## FeRh₂Al [P4/mmm], using the FeRh₂In cell parameters
WC results
density of states N(E) averaged over approximately E_F ± 0.2 eV: 0.807 states/eV per atom
mean Fermi velocity ⟨v_F⟩: 2.439 10⁵ m/s
spin polarization near the Fermi level: -73.13 %
largest on-site spin moment: 3.187 μB
magnetocrystalline anisotropy energy (positive for an easy axis): -0.033 meV per atom
magnetocrystalline anisotropy energy density (positive for an easy axis): -0.362 MJ/m³

## TiMoCo₆ [P6̄m2]
rVV10 results
density of states N(E) averaged over approximately E_F ± 0.2 eV: 0.873 states/eV per atom

## Au4Zn [I4/mmm]
DFT (PBEsol) results
density of states N(E) averaged over approximately E_F ± 0.2 eV: 0.272 states/eV per atom

## PtNi3Si2 [P-6m2], at 4.5 GPa
DFT (r2SCAN) results
density of states N(E) averaged over approximately E_F ± 0.2 eV: 0.522 states/eV per atom

## eta2-AlCu [C2/m], +2.25% biaxial strain in the (001) plane, other dimensions held
DFT (r2SCAN) results
density of states N(E) averaged over approximately E_F ± 0.2 eV: 0.201 states/eV per atom
E_strain: 11.67 meV per atom
mean in-plane normal stress in the tension-positive convention: 5.993 GPa

## PtNi₃ [I4/mmm]
hybrid DFT (HSE06) results
density of states N(E) averaged over approximately E_F ± 0.2 eV: 0.430 states/eV per atom
spin polarization near the Fermi level: -54.44 %
largest on-site spin moment: 1.150 μB

## 1T-NbS2 [P-3m1], at 2 GPa
HSE06+D3(BJ) results
density of states N(E) averaged over approximately E_F ± 0.2 eV: 0.405 states/eV per atom
mean Fermi velocity ⟨v_F⟩: 6.267 10⁵ m/s

## TiRuNi3Co3 [Amm2]
DFT (r2SCAN) results
density of states N(E) averaged over approximately E_F ± 0.2 eV: 0.871 states/eV per atom
spin polarization near the Fermi level: -53.79 %
largest on-site spin moment: 2.032 μB

## WSnS₄ [Cm]
DFT-LDA results
density of states N(E) averaged over approximately E_F ± 0.2 eV: 0.354 states/eV per atom

## La₂Mo₂C₃ [C2/m], biaxially strained by +3% in the (100) plane
DFT (PBEsol) results
remark: doubtful: the average over energy may be far from the value at the Fermi level itself, and can even change the other way
density of states N(E) averaged over approximately E_F ± 0.2 eV: 0.412 states/eV per atom

## bismuth-IV, ε_biax = -2.25% in the (010) plane, all other strains zero
mBEEF results
density of states N(E) averaged over approximately E_F ± 0.2 eV: 0.509 states/eV per atom

## Lu₃As₂Se [P3̄m1]
DFT (PBEsol) results
density of states N(E) averaged over approximately E_F ± 0.2 eV: 0.231 states/eV per atom

## Zr [Fm-3m]
DFT (r2SCAN) results
density of states N(E) averaged over approximately E_F ± 0.2 eV: 1.423 states/eV per atom
mean Fermi velocity ⟨v_F⟩: 4.943 10⁵ m/s
isotropic shear modulus μ (Hill approximation): 34.80 GPa
E_VRH: 92.46 GPa
Voigt-Reuss-Hill Poisson ratio ν_VRH: 0.328
polycrystalline P-wave velocity: 4.580 km/s
measured: Zr (P63/mmc): shear modulus = 34.3 GPa, Young's modulus = 92 GPa (polycrystal, 298 K, iodide crystal-bar Zr, static), longitudinal speed of sound = 4.65 km/s (polycrystal, 293 K); Zr (alpha, hcp, P63/mmc): Poisson's ratio = 0.34

## CrMn2AuN [P4/mmm]
DFT-LDA results
remark: doubtful
density of states N(E) averaged over approximately E_F ± 0.2 eV: 1.117 states/eV per atom
spin polarization near the Fermi level: -12.52 %
largest on-site spin moment: 2.370 μB

## Cd₄HgO₅ [I4/m]
SCAN+rVV10 results
density of states N(E) averaged over approximately E_F ± 0.2 eV: 0.141 states/eV per atom

## CaRuC [P4/nmm], 6 GPa
DFT (r2SCAN) results
density of states N(E) averaged over approximately E_F ± 0.2 eV: 0.499 states/eV per atom

## A15 Nb₃Si [Pm3̄n], ε_biax = -2.25% in the (001) plane, all other strains zero
hybrid DFT (HSE06) results
density of states N(E) averaged over approximately E_F ± 0.2 eV: 0.782 states/eV per atom

## Nb3Sb2 [R-3m], at 4 GPa
DFT-LDA results
density of states N(E) averaged over approximately E_F ± 0.2 eV: 0.706 states/eV per atom

## Ta₆NiPt [Pm3̄]
hybrid DFT (HSE06) results
density of states N(E) averaged over approximately E_F ± 0.2 eV: 0.685 states/eV per atom

## SrMg₅ [P6/mmm]
PBEsol+SOC results
density of states N(E) averaged over approximately E_F ± 0.2 eV: 0.566 states/eV per atom

## Zr₂Ge [P4/nmm]
DFT-LDA results
density of states N(E) averaged over approximately E_F ± 0.2 eV: 0.662 states/eV per atom

## Ba2LiIn7 [P-4m2]
DFT (r2SCAN) results
remark: doubtful
density of states N(E) averaged over approximately E_F ± 0.2 eV: 0.347 states/eV per atom

## In₂Ga₂NSb₃ [R3̄m]
r2SCAN+D3(BJ)-ATM results
remark: doubtful
density of states N(E) averaged over approximately E_F ± 0.2 eV: 0.376 states/eV per atom

## TiCo [Pnma]
LDA (VWN) results
density of states N(E) averaged over approximately E_F ± 0.2 eV: 0.864 states/eV per atom